DFT results

- Ba2LaTaO6 (C2/m, #12), at 10 gigapascals: HSE06 longest La–X distance (X = first-shell neighbor) 2.333 Å, relative change in volume ΔV/V0 -6.423 %
- Ba2LaBiO6 (C2/m, #12), uniaxial [010] strain of -4.5%: HSE06 longest La–X distance (X = first-shell neighbor) 2.400 Å, mean lateral strain ε_lat 1.334 %
- La4S2TeSeH4 (C2/m, #12), (001) biaxial strain, ε = +0.8%: r2SCAN longest La–X distance (X = first-shell neighbor) 2.410 Å, strain perpendicular to the (001) plane -0.400 %
- MgLa2 (Cmcm, #63), (001) biaxial strain, ε = -0.5%: r2SCAN longest La–X distance (X = first-shell neighbor) 4.188 Å, strain perpendicular to the (001) plane 0.290 %